Relaxed structures from a DFT study of an As vacancy near the interface of Al2O3 on In-terminated InAs(001)

They can include metastable forms and reference structures, such as a clean host or a free molecule. Learned potentials proposed many of the starting structures, and made any amorphous part.

A periodic cell (Al62As39H2In48O104, net moment 1 μB), relaxed in r2SCAN:
255
Lattice="12.2171 0 0 0 12.2171 0 -0.1269 -0.2775 28.9809" pbc="T T T"
In 3.266 5.449 0.032
In 2.674 0.203 0.34
In 6.307 8.756 0.509
In 11.936 9.031 0.541
In 6.133 3.006 0.636
In 8.969 6.187 0.637
In 9.245 11.824 0.648
As 1.349 4.199 1.459
As 4.426 7.338 1.639
As 1.432 10.61 1.817
As 10.73 1.336 1.921
As 4.361 1.516 1.913
As 7.398 10.618 2
As 7.543 4.59 2.134
As 10.623 7.481 2.193
In 2.987 8.982 3.21
In 0.065 5.798 3.285
In 9.147 2.936 3.385
In 2.764 3.009 3.395
In 5.884 6.056 3.479
In 9.038 9.145 3.512
In 0.002 12.077 3.513
In 5.896 12.17 3.451
As 1.49 7.464 4.814
As 7.568 1.417 4.894
As 10.702 4.392 4.931
As 4.373 4.466 4.927
As 7.49 7.565 4.939
As 4.424 10.515 4.871
As 1.349 1.478 5.08
As 10.572 10.689 5.069
In 9.069 5.962 6.321
In 6.017 2.966 6.364
In 12.102 8.952 6.351
In 2.99 12.123 6.402
In 2.943 6.018 6.481
In 6.005 9.086 6.454
In 9.076 0.089 6.686
In 11.916 2.86 6.74
As 1.495 10.48 7.85
As 4.577 1.357 7.928
As 7.651 4.373 7.884
As 10.625 7.409 7.915
As 1.44 4.437 7.983
As 4.59 7.456 7.971
As 7.542 10.569 7.998
In 9.423 2.571 8.89
In 3.031 2.899 9.397
In 3.088 9.032 9.443
In 9.084 8.951 9.395
In 6.137 5.875 9.478
In 12.087 5.867 9.531
In 0.166 11.816 9.631
In 6.091 12.115 9.568
As 1.517 7.459 10.84
As 7.73 1.528 10.859
As 10.505 4.214 10.9
As 1.465 1.411 10.972
As 4.562 4.351 10.975
As 7.607 7.448 11.005
As 10.584 10.506 10.952
As 4.508 10.598 11.041
In 9.087 -0.079 12.435
In 2.986 5.924 12.389
In 0.055 8.977 12.36
In 12.064 2.825 12.537
In 9.137 5.881 12.511
In 6.047 8.991 12.501
In 2.997 -0.054 12.574
In 6.123 2.893 12.553
As 10.837 7.43 13.839
As 1.458 4.394 13.949
As 4.403 7.484 13.911
As 7.528 10.652 13.917
As 1.423 10.562 13.971
As 10.666 1.205 14.171
As 4.534 1.394 14.171
As 7.501 4.511 14.171
In 9.23 9.106 15.12
In 8.793 2.572 15.368
In 3.22 3.268 15.512
In 0.028 5.921 15.507
In 2.942 9.119 15.524
In 5.762 5.986 15.629
H 8.235 7.694 15.601
In 12.005 11.652 15.719
In 5.907 11.861 15.705
O 7.213 1.314 15.999
O 4.75 10.074 16.11
O 11.004 9.864 16.234
O 4.024 5.003 16.497
O 10.915 5.105 16.748
O 6.404 7.54 16.915
O 1.402 6.709 16.967
O 3.791 7.694 17.143
O 1.18 0.062 17.215
Al 5.18 8.755 17.212
O 2.4 2.602 17.326
O 8.331 9.787 17.269
O 8.931 2.657 17.417
O 1.745 9.618 17.469
Al 3.043 6.093 17.568
O 9.744 7.701 17.574
Al 7.962 8.053 17.595
Al 9.803 5.927 17.726
Al 7.261 1.351 17.769
O 11.46 1.78 17.788
O 8.152 5.321 17.775
Al 10.717 9.185 17.833
O 6.011 0.07 17.93
Al 0.93 1.677 17.916
Al 1.32 8.064 18.119
O 8.659 0.455 18.445
Al 1.853 11.136 18.38
Al 8.67 10.948 18.528
Al 8.207 3.777 18.56
O 5.721 9.625 18.601
Al 9.982 1.75 18.708
O 6.715 2.786 18.727
O 10.437 10.665 18.784
O 2.611 4.876 18.942
O 11.984 8.45 18.896
O 3.425 11.47 18.908
Al 2.937 3.136 18.951
Al 5.101 11.234 18.99
O 2.41 7.36 19.309
O 7.569 7.694 19.322
O 5.521 5.128 19.426
O 9.998 5.87 19.476
O 1.589 2.134 19.582
O 9.195 3.04 19.855
Al 6.365 6.51 19.912
O 0.782 11.53 19.872
Al 5.794 3.54 20.048
O 8.039 10.22 19.956
O 4.224 2.644 20.084
Al 11.188 11.513 20.144
Al 6.566 9.166 20.202
O 10.61 0.939 20.304
O 0.219 6.184 20.329
O 5.26 7.833 20.346
Al 1.936 5.707 20.412
O 11.537 3.397 20.48
Al 11.12 5.044 20.535
Al 3.549 7.922 20.54
Al 11.635 7.832 20.558
Al 9.054 6.621 20.83
O 5.542 10.79 20.764
O 9.891 8.164 20.949
Al 0.831 2.805 21.027
O 2.973 9.432 21.228
O 7.453 6.085 21.259
Al 1.531 -0.049 21.408
Al 10.086 2.4 21.363
Al 8.926 9.741 21.435
O 3.092 6.516 21.496
O 10.604 10.542 21.518
O 3.288 0.095 21.613
Al 4.219 1.655 21.643
O 6.688 3.592 21.577
O 1.711 4.238 21.564
O 5.917 1.095 21.66
O 10.104 5.533 21.873
O 7.351 8.814 21.938
Al 4.082 10.663 21.927
O 0.301 8.295 21.951
O 0.825 1.413 22.098
Al 6.594 11.751 22.249
O 8.761 1.683 22.344
O 8.273 11.174 22.353
Al 1.658 9.349 22.503
O 0.842 10.948 22.46
Al 7.067 2.188 22.61
Al 7.076 5.156 22.727
O 3.816 2.715 22.933
O 10.973 2.987 22.931
O 5.27 5.178 22.998
Al 4.025 6.423 22.965
Al 11.418 10.778 23.093
O 4.823 7.934 23.154
O 5.356 10.947 23.175
Al 1.5 4.591 23.349
O 0.129 5.629 23.403
Al 6.533 8.167 23.392
Al 8.975 0.213 23.452
O 10.848 0.228 23.501
O 8.452 4.345 23.524
Al 12.067 1.713 23.647
Al 10.439 4.973 23.586
O 3.012 10.405 23.596
O 7.15 0.593 23.792
Al 0.02 7.445 23.798
O 1.793 8.235 23.829
Al 4.777 3.744 23.922
O 2.838 5.583 24.044
O 7.221 6.629 23.983
O 6.328 2.863 24.183
O 11.495 9.384 24.168
O 1.068 3.154 24.272
O 10.472 6.747 24.291
Al 4.257 11.323 24.452
O 6.57 9.095 24.973
O 8.931 11.358 24.959
O 4.473 0.7 25.061
Al 8.337 3.64 25.134
Al 2.666 9.183 25.064
O 0.628 0.913 25.234
Al 6.481 1.298 25.335
O 10.069 4.16 25.339
Al 7.487 10.484 25.543
O 4.499 4.53 25.556
Al 3.405 5.962 25.73
O 0.392 7.547 25.688
Al 7.311 6.408 25.776
O 3.566 7.764 25.774
O 4.209 10.168 25.789
O 8.169 2.019 25.902
Al 1.306 2.475 25.879
Al 11.983 9.286 25.897
Al 10.439 6.906 26.021
O 1.436 10.165 26
O 7.256 4.632 26.177
Al 5.201 8.451 26.18
O 6.443 11.751 26.226
O 11.384 10.935 26.418
Al 0.682 11.793 26.412
O 8.74 7.109 26.499
Al 4.092 1.403 26.639
O 5.831 6.875 26.55
Al 9.703 11.194 26.559
O 5.635 2.255 26.712
O 2.757 2.399 26.747
Al 5.66 4.05 26.784
Al 10.898 4.048 26.872
O 10.725 8.448 26.918
O 8.428 9.979 26.939
O 0.172 3.134 27.027
O 11.409 5.729 27.047
O 2.291 5.667 27.07
Al 5.108 10.994 27.125
Al 0.756 6.621 27.169
Al 8.705 1.803 27.618
O 9.497 0.23 27.722
O 5.511 9.411 27.731
O 4.042 -0.013 27.762
Al 9.103 8.577 27.758
O 10.043 2.914 27.934
O 0.953 0.365 27.996
H 9.239 5.103 28.173
O 5.005 4.268 28.411
O 0.94 7.589 28.563
In 11.919 2.046 28.813
O 7.518 1.621 28.851
O 8.021 7.752 28.941
O 10.02 9.739 28.977

A periodic cell (Al62As39H2In48O104, charge +1), relaxed in r2SCAN:
255
Lattice="12.2171 0 0 0 12.2171 0 -0.1269 -0.2775 28.9809" pbc="T T T"
In 3.286 5.435 0.013
O 10.111 10.018 0.033
In 2.69 0.156 0.323
In 11.928 9.027 0.439
In 8.94 6.116 0.536
In 6.294 8.715 0.482
In 6.167 2.951 0.57
In 9.172 11.845 0.604
As 1.39 4.176 1.451
As 4.44 7.297 1.647
As 1.448 10.55 1.769
As 10.728 1.309 1.875
As 4.409 1.472 1.859
As 10.644 7.389 2.048
As 7.385 10.572 1.992
As 7.547 4.541 2.104
In 0.094 5.8 3.233
In 2.993 8.941 3.2
In 9.176 2.897 3.319
In 2.888 3.015 3.327
In 9.043 8.995 3.369
In 0.01 12.051 3.408
In 5.865 12.114 3.433
In 5.911 6.015 3.475
As 7.541 1.427 4.846
As 1.498 7.438 4.819
As 1.515 1.363 4.924
As 10.668 4.415 4.877
As 7.521 7.51 4.944
As 4.419 10.466 4.885
As 10.655 10.506 4.891
As 4.428 4.435 4.961
In 8.815 11.807 6.188
In 0.167 3.102 6.296
In 9.072 5.935 6.401
In 12.187 8.955 6.418
In 6.036 2.928 6.454
In 2.991 6.026 6.482
In 5.994 9.013 6.452
In 2.969 12.006 6.475
As 4.519 1.351 7.94
As 10.611 7.445 7.924
As 7.718 4.292 7.969
As 1.479 4.473 8.049
As 4.541 7.496 8.028
As 7.511 10.534 8.031
As 1.278 10.665 7.975
In 11.769 0.199 9.287
In 9.407 2.605 9.351
In 2.961 9.146 9.434
In 2.986 2.843 9.502
In 6.133 5.867 9.494
In 12.041 5.912 9.544
In 9.124 8.986 9.484
In 6.043 -0.068 9.568
As 1.499 7.48 10.833
As 1.35 1.349 10.938
As 10.629 10.614 10.902
As 7.631 1.474 11.003
As 4.544 4.361 10.984
As 7.586 7.464 11.01
As 4.481 10.609 11.03
As 10.554 4.321 11.06
In 0.038 9.051 12.317
In 2.971 5.952 12.391
In 2.932 -0.048 12.544
In 6.014 9.002 12.507
In 9.082 12.065 12.485
In 12.131 2.824 12.592
In 6.049 2.915 12.633
In 9.098 5.963 12.606
As 10.844 7.512 13.843
As 4.383 7.499 13.917
As 1.463 4.442 13.978
As 1.4 10.577 13.98
As 7.483 10.639 13.954
As 10.651 1.215 14.175
As 4.461 1.392 14.182
As 7.474 4.528 14.203
In 9.215 9.13 15.158
In 8.783 2.579 15.377
In 3.204 3.29 15.533
In 0.01 5.969 15.51
In 2.921 9.137 15.535
H 8.255 7.682 15.634
In 5.738 6.007 15.65
In 11.987 11.679 15.738
In 5.875 11.884 15.72
O 7.187 1.336 16.004
O 4.725 10.094 16.119
O 10.999 9.888 16.259
O 4.016 5.017 16.518
O 10.879 5.136 16.716
O 6.391 7.561 16.917
O 1.387 6.72 16.983
O 3.779 7.706 17.133
O 1.176 0.071 17.223
Al 5.164 8.774 17.215
O 2.39 2.61 17.336
O 8.302 9.807 17.263
O 8.924 2.671 17.422
O 1.739 9.629 17.478
Al 3.032 6.108 17.588
O 9.742 7.728 17.6
Al 7.953 8.069 17.596
Al 9.791 5.949 17.73
Al 7.247 1.364 17.776
O 11.451 1.782 17.788
O 8.141 5.34 17.797
O 5.994 0.085 17.938
Al 0.922 1.684 17.925
Al 10.733 9.197 17.856
Al 1.322 8.076 18.132
O 8.648 0.464 18.442
Al 1.845 11.146 18.39
Al 8.662 10.957 18.527
Al 8.201 3.789 18.568
O 5.701 9.634 18.61
Al 9.973 1.757 18.71
O 6.71 2.798 18.737
O 10.426 10.673 18.797
O 11.995 8.466 18.921
O 3.413 11.479 18.929
Al 2.933 3.137 18.961
O 2.604 4.876 18.951
Al 5.091 11.245 19
O 2.426 7.358 19.304
O 7.56 7.708 19.322
O 5.511 5.137 19.442
O 10.009 5.88 19.476
O 1.586 2.131 19.588
O 9.193 3.05 19.859
Al 6.367 6.516 19.914
O 0.774 11.532 19.883
O 8.033 10.227 19.956
O 4.221 2.648 20.096
Al 5.788 3.549 20.059
Al 6.563 9.172 20.202
Al 11.181 11.521 20.154
O 10.602 0.946 20.308
O 0.227 6.191 20.338
Al 1.939 5.702 20.422
O 5.261 7.837 20.362
O 11.54 3.401 20.476
Al 11.127 5.049 20.532
Al 3.551 7.924 20.544
Al 11.637 7.834 20.574
Al 9.063 6.623 20.833
O 5.541 10.798 20.771
Al 0.827 2.802 21.031
O 9.891 8.17 20.955
O 2.971 9.429 21.242
O 7.46 6.089 21.257
Al 1.53 -0.054 21.416
Al 10.085 2.41 21.362
Al 8.924 9.745 21.433
O 3.09 6.521 21.503
O 10.604 10.544 21.529
O 3.287 0.095 21.629
O 6.688 3.596 21.587
O 1.715 4.232 21.568
O 5.917 1.099 21.667
Al 4.217 1.656 21.65
O 10.115 5.538 21.874
O 7.35 8.822 21.941
Al 4.082 10.664 21.932
O 0.299 8.286 21.976
O 0.825 1.41 22.102
Al 6.593 11.75 22.244
O 8.273 11.183 22.345
O 8.764 1.693 22.351
Al 1.66 9.345 22.522
O 0.844 10.943 22.473
Al 7.068 2.188 22.613
Al 7.087 5.162 22.726
O 3.825 2.713 22.948
O 10.982 2.991 22.929
O 5.28 5.184 23.004
Al 4.032 6.424 22.965
Al 11.419 10.775 23.103
O 4.824 7.936 23.175
O 5.359 10.948 23.18
Al 1.503 4.584 23.349
Al 8.98 0.217 23.443
O 0.133 5.622 23.41
Al 6.538 8.171 23.392
O 10.853 0.23 23.509
O 8.466 4.355 23.523
Al 12.07 1.711 23.646
Al 10.443 4.969 23.585
O 3.015 10.405 23.609
O 7.156 0.594 23.797
Al 0.018 7.436 23.794
Al 4.79 3.749 23.922
O 1.791 8.234 23.855
O 2.843 5.578 24.04
O 7.233 6.636 23.984
O 6.343 2.868 24.198
O 11.493 9.382 24.186
O 1.076 3.147 24.274
O 10.475 6.74 24.302
Al 4.262 11.329 24.455
O 8.943 11.353 24.945
O 6.582 9.096 24.977
O 4.499 0.703 25.075
Al 8.343 3.639 25.125
Al 2.69 9.18 25.07
O 0.648 0.902 25.236
Al 6.493 1.295 25.34
O 10.079 4.145 25.34
Al 7.501 10.484 25.537
O 4.509 4.534 25.559
Al 3.402 5.954 25.72
O 0.365 7.518 25.699
Al 7.342 6.422 25.774
O 3.584 7.752 25.785
O 4.225 10.167 25.789
O 8.179 2.021 25.909
Al 1.324 2.466 25.874
Al 12.004 9.277 25.903
Al 10.479 6.914 26.034
O 1.455 10.146 26.018
O 7.271 4.642 26.168
Al 5.22 8.445 26.179
O 6.466 11.75 26.237
O 11.406 10.921 26.424
Al 0.702 11.781 26.408
O 8.773 7.131 26.499
Al 9.726 11.193 26.533
Al 4.109 1.408 26.648
O 5.875 6.887 26.578
O 5.658 2.259 26.743
O 2.769 2.397 26.758
Al 5.679 4.064 26.777
Al 10.908 4.037 26.867
O 8.453 9.981 26.931
O 0.184 3.123 27.02
O 10.765 8.445 26.984
O 2.297 5.641 27.062
O 11.407 5.715 27.083
Al 5.125 10.991 27.12
Al 0.766 6.593 27.176
Al 8.741 1.79 27.604
O 9.551 0.23 27.697
O 5.519 9.41 27.731
O 4.058 -0.017 27.76
Al 9.105 8.577 27.767
O 0.969 0.35 27.999
O 10.062 2.912 27.952
H 9.084 5.033 28.048
O 5.034 4.266 28.414
O 0.984 7.558 28.567
In 11.942 2.028 28.791
O 7.579 1.535 28.863
O 8.025 7.732 28.945

A periodic cell (Al62As39H2In48O104, charge +1), relaxed in r2SCAN:
255
Lattice="12.2171 0 0 0 12.2171 0 -0.1269 -0.2775 28.9809" pbc="T T T"
In 3.272 5.405 0.018
O 10.145 9.961 0.059
In 2.693 0.145 0.323
In 8.955 6.091 0.547
In 6.305 8.683 0.469
In 11.948 8.964 0.509
In 6.165 2.952 0.598
In 9.23 11.801 0.618
As 1.369 4.147 1.461
As 4.449 7.268 1.636
As 1.46 10.535 1.777
As 10.735 1.298 1.894
As 4.388 1.473 1.872
As 7.403 10.552 1.965
As 7.57 4.523 2.128
As 10.661 7.303 2.107
In 2.997 8.904 3.186
In 9.049 8.966 3.342
In 9.216 2.915 3.376
In 2.828 2.978 3.361
In 0.052 5.66 3.352
In 0.058 12.063 3.427
In 5.877 12.102 3.387
In 5.918 5.997 3.473
As 7.528 1.42 4.832
As 1.491 7.394 4.797
As 4.468 10.426 4.835
As 4.411 4.417 4.935
As 7.549 7.481 4.933
As 10.668 10.484 4.856
As 1.457 1.396 4.995
As 10.772 4.185 5.082
In 8.796 11.764 6.112
In 9.17 5.909 6.321
In 5.966 2.872 6.423
In -0.028 8.919 6.378
In 6.011 8.981 6.432
In 2.996 11.987 6.357
In 2.92 5.939 6.468
In 12.048 2.488 6.833
As 4.449 1.355 7.935
As 7.537 4.473 7.857
As 10.603 7.455 7.913
As 1.399 10.571 7.886
As 1.388 4.368 7.965
As 4.482 7.492 7.964
As 7.506 10.54 8.005
In 12.049 0.236 9.025
In 2.999 9.128 9.425
In 5.994 -0.069 9.498
In 2.974 2.94 9.498
In 12.113 5.931 9.455
In 6.047 6.002 9.497
In 9.147 9.039 9.465
In 8.822 3.222 9.724
As 10.702 10.766 10.731
As 1.495 7.506 10.824
As 1.381 1.379 10.92
As 4.553 4.408 11
As 7.608 7.516 11.004
As 4.487 10.621 11.027
As 7.529 1.433 11.069
As 10.624 4.444 11.119
In 0.027 9.15 12.226
In 2.959 5.986 12.39
In 9.17 12.087 12.445
In 2.937 -0.025 12.531
In 6.034 9.039 12.506
In 12.132 2.792 12.593
In 5.997 2.946 12.688
In 9.107 6.056 12.655
As 10.87 7.623 13.82
As 4.391 7.529 13.904
As 7.512 10.701 13.915
As 1.441 4.465 13.958
As 1.403 10.599 13.963
As 10.651 1.237 14.195
As 4.427 1.41 14.211
As 7.476 4.566 14.206
In 9.208 9.183 15.161
In 8.778 2.617 15.384
In 3.174 3.325 15.538
In 0.007 6.024 15.482
In 2.928 9.156 15.521
In 5.723 6.031 15.648
H 8.264 7.718 15.591
In 12.004 11.687 15.738
In 5.886 11.907 15.715
O 7.188 1.363 16.007
O 4.74 10.114 16.102
O 11.002 9.913 16.269
O 4.008 5.039 16.52
O 10.849 5.189 16.658
O 6.406 7.587 16.896
O 1.385 6.735 16.976
O 3.789 7.721 17.111
O 1.182 0.081 17.225
Al 5.172 8.792 17.201
O 2.385 2.623 17.34
O 8.289 9.837 17.255
O 8.935 2.689 17.427
O 1.742 9.641 17.47
Al 3.031 6.131 17.602
O 9.73 7.752 17.602
Al 7.947 8.103 17.607
Al 9.78 5.97 17.72
Al 7.248 1.376 17.78
O 11.454 1.791 17.785
O 8.137 5.349 17.806
O 6.002 0.092 17.937
Al 0.924 1.692 17.93
Al 10.74 9.209 17.861
Al 1.325 8.088 18.127
O 8.652 0.479 18.442
Al 1.85 11.154 18.391
Al 8.662 10.971 18.531
Al 8.206 3.799 18.578
O 5.703 9.639 18.605
Al 9.979 1.766 18.713
O 6.715 2.807 18.74
O 10.424 10.679 18.803
O 12 8.472 18.92
O 3.42 11.488 18.924
Al 2.934 3.14 18.966
O 2.605 4.878 18.954
Al 5.096 11.251 18.999
O 2.446 7.358 19.279
O 7.553 7.719 19.319
O 5.508 5.143 19.447
O 10.021 5.884 19.465
O 1.592 2.128 19.592
O 9.197 3.054 19.866
Al 6.37 6.52 19.916
O 0.778 11.532 19.882
O 8.035 10.228 19.953
O 4.224 2.649 20.096
Al 5.789 3.554 20.061
Al 6.561 9.177 20.204
Al 11.185 11.522 20.161
O 10.607 0.949 20.308
O 0.236 6.192 20.331
Al 1.942 5.691 20.43
O 5.263 7.841 20.362
O 11.548 3.4 20.466
Al 11.137 5.047 20.523
Al 3.554 7.924 20.539
Al 11.642 7.835 20.574
Al 9.074 6.617 20.834
O 5.543 10.797 20.768
Al 0.828 2.796 21.036
O 9.895 8.167 20.951
O 2.971 9.429 21.235
O 7.469 6.088 21.254
Al 1.536 -0.059 21.418
Al 10.089 2.409 21.366
Al 8.926 9.744 21.433
O 3.089 6.524 21.499
O 10.609 10.54 21.531
O 3.292 0.092 21.627
O 6.695 3.596 21.586
O 1.719 4.226 21.572
O 5.922 1.096 21.665
Al 4.222 1.653 21.651
O 10.125 5.532 21.866
O 7.353 8.821 21.941
Al 4.085 10.659 21.932
O 0.305 8.284 21.974
O 0.829 1.403 22.104
O 8.278 11.183 22.342
Al 6.597 11.749 22.251
O 8.77 1.691 22.355
Al 1.666 9.341 22.523
O 0.848 10.938 22.473
Al 7.073 2.185 22.611
Al 7.091 5.161 22.726
O 3.834 2.71 22.949
O 10.993 2.985 22.922
O 5.282 5.182 22.998
Al 4.032 6.422 22.965
Al 11.424 10.768 23.107
O 4.827 7.933 23.171
O 5.364 10.938 23.178
Al 8.982 0.211 23.447
Al 1.507 4.575 23.354
O 0.138 5.615 23.407
Al 6.541 8.168 23.393
O 10.855 0.223 23.513
O 8.475 4.356 23.521
Al 12.075 1.704 23.65
Al 10.445 4.963 23.584
O 3.019 10.396 23.606
O 7.158 0.589 23.795
Al 0.027 7.429 23.798
O 1.801 8.224 23.849
Al 4.799 3.747 23.923
O 2.848 5.569 24.039
O 7.232 6.63 23.985
O 6.355 2.867 24.193
O 11.504 9.373 24.186
O 1.077 3.138 24.277
O 10.48 6.733 24.297
Al 4.268 11.316 24.456
O 8.942 11.341 24.948
O 6.587 9.086 24.981
O 4.501 0.69 25.07
Al 8.344 3.628 25.122
Al 2.693 9.168 25.072
O 0.652 0.892 25.238
Al 6.499 1.286 25.341
O 10.083 4.13 25.335
O 4.518 4.529 25.56
Al 7.508 10.467 25.554
Al 3.403 5.942 25.723
O 0.382 7.508 25.697
Al 7.342 6.41 25.777
O 3.589 7.739 25.784
O 4.227 10.154 25.789
O 8.186 2.008 25.907
Al 1.326 2.457 25.879
Al 12.007 9.265 25.908
Al 10.476 6.9 26.029
O 1.459 10.137 26.018
O 7.272 4.63 26.166
Al 5.223 8.435 26.181
O 6.469 11.738 26.237
O 11.408 10.914 26.424
Al 0.706 11.771 26.412
O 8.774 7.115 26.499
Al 9.73 11.189 26.532
Al 4.111 1.397 26.643
O 5.881 6.88 26.587
O 5.658 2.249 26.727
O 2.775 2.391 26.755
Al 5.682 4.05 26.782
Al 10.909 4.021 26.866
O 8.468 9.97 26.947
O 0.187 3.113 27.024
O 10.766 8.43 26.966
O 2.296 5.623 27.06
O 11.406 5.703 27.073
Al 5.127 10.981 27.122
Al 0.766 6.576 27.174
Al 8.737 1.779 27.611
O 9.544 0.213 27.71
O 5.525 9.4 27.73
O 4.059 -0.027 27.757
Al 9.124 8.557 27.773
O 10.065 2.896 27.95
O 0.973 0.341 28
H 9.085 5.016 28.051
O 5.033 4.248 28.418
O 0.985 7.525 28.574
In 11.945 2.021 28.804
O 7.561 1.552 28.854
O 8.045 7.71 28.952
